{"compound": "RuV2O5", "space_group": "P-1", "method": "r2SCAN+U", "E_f [eV atom⁻¹]": -2.02}
{"compound": "K₂MgH₄", "space_group": "I4/mmm", "method": "r²SCAN", "E_f [eV atom⁻¹]": -0.35}